Computed values

compound; space group; theory; volume [Å³/atom]
Mg4HfGe3O12; P-1; r2SCAN; 9.7